2H-copper indium oxide by HSE06 -> magnetic moment 0.00 μB/atom
LiSr4BiTe3 [Pnma] by r²SCAN+rVV10 -> magnetic moment 0.00 μB/atom
Fe11B3 [Fm-3m] by r²SCAN -> magnetic moment 1.94 μB/atom
CuZn23O24 [Cmmm] by r²SCANh (remark: the magnetic order is undecided) -> magnetic moment 0.02 μB/atom
AlTcN2 [P-4m2] by r²SCAN -> magnetic moment 0.00 μB/atom
TaNbO5 [P21/m] by r²SCAN -> magnetic moment 0.00 μB/atom
AgAlSi2As4 [I-4] by HSE06+D3 -> magnetic moment 0.00 μB/atom
ScTe [P4/nmm] by r²SCAN+rVV10 -> magnetic moment 0.00 μB/atom
Y4GeS4 [C2/m] by r²SCAN -> magnetic moment 0.00 μB/atom
Cr3TeSe3 [P63/m] by r²SCAN -> magnetic moment 1.43 μB/atom
Ir2ReO6 [P42/mnm] by r²SCAN -> magnetic moment 0.00 μB/atom
KSr7Ir4Ta4O24 [P1] by r²SCAN (remark: the magnetic order is undecided) -> magnetic moment 0.02 μB/atom
Fe3Co3B2Te [P42/mcm] by r²SCAN -> magnetic moment 1.33 μB/atom
BaLa2Te4 [I-42d] by r²SCAN+rVV10 -> magnetic moment 0.00 μB/atom
RhSbSe [P213] by r²SCAN -> magnetic moment 0.00 μB/atom
TbZr2Co9 [R-3m] by r²SCAN (remark: 4f moments left out) -> magnetic moment 0.95 μB/atom